First-principles data

At the transition-state theory on r²SCAN+rVV10 level, the reaction MoCl5 → MoCl4* + Cl* at a full inhibitor layer of butylamine (bound by BuNH2 → C4H10N* + ½ H2; 6.1 per nm²) on bare W(110) (1.48 nm² cell, gas at 10 Pa) (remark: not checked against measurements; each molecule is taken to wait as the bound ion; from a constrained structure, not a true saddle; the adsorbed precursor is ionized, so this holds only at about one per cell; the top may be a constrained point on the way into the layer; with estimated vibrations) shows a log10 of the prefactor of the reaction from the adsorbed state in s⁻¹ (400 °C) of 12.2 and a log10 of the rate constant of the reaction from the adsorbed state in s⁻¹ (400 °C) of -7.8. According to transition-state theory on r²SCAN+rVV10, the reaction O-[C3H9Si]* + AlEt3 → O-AlEt2* + [C3H9Si]Et (AlEt3 = triethylaluminium) at a full inhibitor layer of (dimethylamino)trimethylsilane (bound by SiMe3(NMe2) + H* → SiC3H9* + C2H7N; 0.7 per nm²) on amorphous SiO2 with a methylated surface, used as a model of SiOCH, having 2.8 Si-CH3 and 1.4 OH per square nanometer (in-plane cell area 1.45 nm², pressure of the gas 10 Pa) (remark: not checked against measurements; one patch of a glass that a learned potential made; the slab may have a lower form; with estimated vibrations) has a log10 of the prefactor of the reaction from the adsorbed state in s⁻¹ (250 °C) of 11.1 and a log10 of the rate constant of the reaction from the adsorbed state in s⁻¹ (250 °C) of -5.0. According to transition-state theory on r²SCAN+rVV10, the reaction Mo(cht)(CO)3 → Mo(cht)(CO)3* (between the inhibitors; Mo(cht)(CO)3 = tricarbonyl(cycloheptatriene)molybdenum) at a full inhibitor layer of bis(dimethylamino)dimethylsilane (bound by SiMe2(NMe2)2 → SiC6H17N2* + ½ H2; 2.0 per nm²) on bare (110) face of molybdenum (in-plane cell area 1.54 nm², pressure of the gas 10 Pa) (remark: not checked against measurements; from a constrained structure, not a true saddle; the inhibitors move aside, over an unknown barrier; the top may be a constrained point on the way into the layer; with estimated vibrations) has a log10 of the prefactor of the reaction from the adsorbed state in s⁻¹ (250 °C) of 10.7 and a log10 of the rate constant of the reaction from the adsorbed state in s⁻¹ (250 °C) of 1.7. According to transition-state theory on r²SCAN+rVV10, the reaction [C7H5O]* + Ru(EtCp)2 → EtCp* + [C7H5O]Ru(EtCp)* (Ru(EtCp)2 = bis(ethylcyclopentadienyl)ruthenium) at a full inhibitor layer of benzaldehyde (bound by benzaldehyde → C7H5O* + ½ H2; 2.5 per nm²), less one molecule per cell, on bare Ru(0001) (1.57 nm² cell, gas at 10 Pa) (remark: not checked against measurements; with estimated vibrations) has a log10 of the prefactor of the reaction from the adsorbed state in s⁻¹ (250 °C) of 12.8 and a log10 of the rate constant of the reaction from the adsorbed state in s⁻¹ (250 °C) of -11.4. At the transition-state theory on r²SCAN+rVV10 level, the reaction Ge-H* + BCl3 → Ge-BCl2* + HCl on H-terminated Ge(100)-(2×1), one H per surface dimer atom (in-plane cell area 1.28 nm², pressure of the gas 10 Pa) (remark: this method missed its lab check on sticking probabilities; with estimated vibrations) shows a log10 of the prefactor of the reaction from the adsorbed state in s⁻¹ (250 °C) of 12.6 and a log10 of the rate constant of the reaction from the adsorbed state in s⁻¹ (250 °C) of -0.1. At the transition-state theory on r²SCAN+rVV10 level, the reaction O-H* + Hf(MeCp)2Me2 → O-Hf(MeCp)Me2* + MeCpH (Hf(MeCp)2Me2 = dimethylbis(methylcyclopentadienyl)hafnium) at a full inhibitor layer of bis(dimethylamino)dimethylsilane (bound by SiMe2(NMe2)2 + H* → SiC4H12N* + C2H7N; 1.7 per nm²), less one molecule per cell, on amorphous HfO2 with 6.7 OH per nm² (1.19 nm² cell, gas at 10 Pa) (remark: not checked against measurements; an unconfirmed saddle; one patch of a glass that a learned potential made; with estimated vibrations) shows a log10 of the prefactor of the reaction from the adsorbed state in s⁻¹ (250 °C) of 11.9 and a log10 of the rate constant of the reaction from the adsorbed state in s⁻¹ (250 °C) of -11.1. According to transition-state theory on r²SCAN+rVV10, the reaction [C2H3O2]* + MoO2Cl2 → Cl* + [C2H3O2]MoO2Cl at a full inhibitor layer of acetic acid (bound by AcOH + NH2* → C2H3O2* + NH3; 4.3 per nm²), less one molecule per cell, on amorphous Si3N4 surface with 4.3 NH2 nm⁻² and 4.3 NH nm⁻² (in-plane cell area 1.16 nm², pressure of the gas 10 Pa) (remark: not checked against measurements; from a constrained structure, not a true saddle; its edge-sharing tetrahedra may be unusually reactive; one patch of a glass that a learned potential made; the slab has a lower form; with estimated vibrations) has a log10 of the prefactor of the reaction from the adsorbed state in s⁻¹ (400 °C) of 13.2 and a log10 of the rate constant of the reaction from the adsorbed state in s⁻¹ (400 °C) of -1.6. At the transition-state theory on r²SCAN+rVV10 level, the reaction C3H9Si* + H2O → C3H10OSi + H* at a full inhibitor layer of (dimethylamino)trimethylsilane (bound by SiMe3(NMe2) + H* → SiC3H9* + C2H7N; 3.9 per nm²) on amorphous Ta2O5 with 4.7 OH per nm² (1.27 nm² cell, gas at 10 Pa) (remark: this method missed its lab check on layers' densities and losses; a higher saddle may lie on the way; one patch of a glass that a learned potential made; the slab has a lower form; with estimated vibrations) shows a log10 of the prefactor of the reaction from the adsorbed state in s⁻¹ (250 °C) of 13.3 and a log10 of the rate constant of the reaction from the adsorbed state in s⁻¹ (250 °C) of -3.6. According to transition-state theory on r²SCAN+rVV10, the reaction O-[C3H9Si]* + MoOF4 → O-MoOF3* + [C3H9Si]F at a full inhibitor layer of (dimethylamino)trimethylsilane (bound by SiMe3(NMe2) + H* → SiC3H9* + C2H7N; 2.7 per nm²) on amorphous Al2O3 with 7.2 OH per 100 Å² of surface (in-plane cell area 1.11 nm², pressure of the gas 10 Pa) (remark: not checked against measurements; an unconfirmed saddle; one patch of a glass that a learned potential made; the slab has a lower form; with estimated vibrations) has a log10 of the prefactor of the reaction from the adsorbed state in s⁻¹ (400 °C) of 11.9 and a log10 of the rate constant of the reaction from the adsorbed state in s⁻¹ (400 °C) of 4.6. According to transition-state theory on r²SCAN+rVV10, the reaction [C2H6N]* + HfCl4 → Cl* + [C2H6N]HfCl3* at a full inhibitor layer of bis(dimethylamino)dimethylsilane (bound by SiMe2(NMe2)2 → SiC4H12N* + C2H6N*; 1.1 per nm²), less one molecule per cell, on pristine TiN(100) (in-plane cell area 1.78 nm², pressure of the gas 10 Pa) (remark: not checked against measurements; from a constrained structure, not a true saddle; the top lies beyond the product, and no barrier on the way was located; with estimated vibrations) has a log10 of the prefactor of the reaction from the adsorbed state in s⁻¹ (250 °C) of 13.1. According to transition-state theory on r²SCAN+rVV10, the reaction [C6H17N2Si]* + HfCl4 → Cl* + [C6H17N2Si]HfCl3* at a full inhibitor layer of bis(dimethylamino)dimethylsilane (bound by SiMe2(NMe2)2 → SiC6H17N2* + ½ H2; 0.7 per nm²) on bare (0001) face of cobalt (in-plane cell area 1.47 nm², pressure of the gas 10 Pa) (remark: not checked against measurements; from a constrained structure, not a true saddle; with estimated vibrations) has a log10 of the prefactor of the reaction from the adsorbed state in s⁻¹ (250 °C) of 13.1 and a log10 of the rate constant of the reaction from the adsorbed state in s⁻¹ (250 °C) of -4.7. According to transition-state theory on r²SCAN+rVV10, the reaction Hf(MeCp)2Me(OMe) → Hf(MeCp)2(OMe)* + Me* (Hf(MeCp)2Me(OMe) = methoxo(methyl)bis(methylcyclopentadienyl)hafnium) at a full inhibitor layer of acetic acid (bound by AcOH → C2H3O2* + ½ H2; 6.7 per nm²), less one molecule per cell, on bare (111) face of copper (in-plane cell area 1.48 nm², pressure of the gas 10 Pa) (remark: not checked against measurements; an unconfirmed saddle; the inhibitors move aside, over an unknown barrier; with estimated vibrations) has a log10 of the prefactor of the reaction from the adsorbed state in s⁻¹ (250 °C) of 11.6 and a log10 of the rate constant of the reaction from the adsorbed state in s⁻¹ (250 °C) of -2.3.